Computed values

MoCrB8 (Pmn2_1), at a pressure of 8 GPa | HSE06 | density of states within about 0.4 eV of the Fermi level: 0.062 states/eV per atom
BaPdSn2 (Cmcm) | r2SCAN | energy of formation: -0.75 eV/atom
Ir8Fe (I4/mmm) | PBEsol | net moment: 0.15 μB/atom
LuAlH6 (R-3m), at 8 GPa | HSE06 | volume: 7.4 Å³/atom
C9H5N (P-1), at 2 GPa | HSE06+D3(BJ) (remark: doubtful) | mean electron mass: 2.25 m_e
Sr4P2ClI (R-3m) | LDA (VWN) | calculated smallest direct gap: 1.534 eV
PbCd3SSe3 (P3m1) | M05 | calculated band gap: 2.80 eV
SnPb2STe2 (I4/mmm) | r2SCAN | energy of formation: -0.40 eV/atom